Computed values

At the GGA-PBEsol level, EuMoO4Cl (C2/m) shows a largest spin moment on one atom of 6.095 μB. According to HSE, Pt2ZnAu (C2/c) has a volume of 15 Å³ per atom. According to r²SCAN, the (110) surface of Mn5Fe2Ni3 (P4/mmm) (6.0 Å film) has a density of states within about 0.2 eV of the Fermi level of 0.640 states/eV per atom, a spin polarisation near the Fermi level of -39.69 % and a largest spin moment on one atom of 3.942 μB. At the r²SCAN level, Ru2Ir (P-3m1, no. 164) shows a lattice constant a of 2.718 Å, a lattice constant c of 12.95 Å, a density of 15.81 g/cm³, a mean distance to the nearest neighbour of 2.646 Å and a shortest distance between two atoms of 2.633 Å.